Computed values

We ran r²SCAN+rVV10 on the (001) surface of NaTlGa2Te3 (C2/m) and found that its surface energy per unit area is 0.36 J m-2.